Simulation summary

Within r2SCAN+rVV10, a (100) slab of PtTe4 (#83) is found to have a specific surface energy of 0.22 J/m².